First-principles data

Formula, Symmetry, Functional, Remark, Formation energy per atom [eV atom⁻¹]
tetragonal RuIr2CuAl4, "P4mm, no. 99", LDA, doubtful: it includes the strain energy of another functional's geometry, -0.7
tetragonal Ca2CdSnN, "P4/mmm, no. 123", PBEsol, -, -0.6
hexagonal MoTaSe4, "P-6m2, no. 187", vdW-DF-C09, -, -0.7
orthorhombic ZnGeN2, -, PBEsol, -, -0.3
monoclinic Ag3In3TeSe5, "Cm, no. 8", optB88-vdW, doubtful: it includes the strain energy of another functional's geometry, -0.3
monoclinic ordered Rb0.75K0.25I2, "Cm, no. 8", r2SCAN, -, -1.3
orthorhombic Hf2MoN, "Immm, no. 71", TM, doubtful: it includes the strain energy of another functional's geometry, -0.7
Ag2MgSnCl6, R3, PBEsol, -, -1.0
tetragonal Cs2NaAsBr2Cl4, "I4/mmm, no. 139", r²SCAN+D3(BJ), doubtful: it includes the strain energy of another functional's geometry, -1.7
hexagonal Ag2Cu3In, "P-62m, no. 189", PBEsol, -, 0.1
MgZnSeTe, Cc, PET-OMAD-S (machine-learned potential), -, -0.8
FrYTe2, P63/mmc, r²SCAN+SOC, -, -1.6
hexagonal BaPtS, "P6_3/mmc, no. 194", HSE06, doubtful: it includes the strain energy of another functional's geometry, -1.3
tetragonal Mg3Ir2Ag, "P4/mmm, no. 123", AM05, -, -0.2
monoclinic PbC2Si5, "Cm, no. 8", r2SCAN, -, 0.4
tetragonal TiW2Ru5Al2, "P4/mmm, no. 123", r²SCAN+SOC, -, -0.4
tetragonal Cu2AuBiSe4, "I-42m, no. 121", HSE06, -, -0.1
orthorhombic ordered Sn0.25Si0.75, "Pmmn, no. 59", r²SCAN+rVV10, -, 0.1
trigonal Cs2PbCl6, "P-3m1, no. 164", PBEsol, -, -1.4
T2-MgAl2C2, "P-3m1, no. 164", RPA@r²SCAN, -, -0.3
tetragonal BaMnP, "P4/nmm, no. 129", SevenNet-0 (machine-learned potential), -, -0.7
monoclinic Au2InSn, "Pm, no. 6", HSE06, doubtful: it includes the strain energy of another functional's geometry, -0.2
rhombohedral NaZnSH, "R-3m, no. 166", optB88-vdW, -, -0.7
Nb4SiC2P, P-6m2, PET-OMAD-S (machine-learned potential), -, -0.8
orthorhombic AgCu5, "Cmmm, no. 65", AM05, doubtful: it includes the strain energy of another functional's geometry, 0.1
triclinic Ga2Al2S2TeSe3, "P1, no. 1", r2SCAN, -, -0.8
monoclinic Sr2TlInCl2Br4, "Pm, no. 6", rSCAN, doubtful: it includes the strain energy of another functional's geometry, -2.0
tetragonal NbTi2AlB, "P4/mmm, no. 123", MS-B86bl, -, -0.3
Na2Li2Zn2Se3S, Cm, PBEsol, -, -1.0
tetragonal Zr2SiPTe2, "P-4m2, no. 115", LDA, doubtful: it includes the strain energy of another functional's geometry, -1.0
tetragonal MoIr4Al3, "P4/mmm, no. 123", r²SCAN+rVV10, -, -0.6
trigonal SrTa2S6, "P-31m, no. 162", MACE-MPA-0 (machine-learned potential), -, -1.2